Computed values

## FeMnSSe, two-dimensional structure, uniaxially strained in-plane by +2.4%, normal to a shortest lattice vector, remaining dimensions unchanged
LDA results
remark: doubtful
magnetic moment per atom: 0.3 μ_B/atom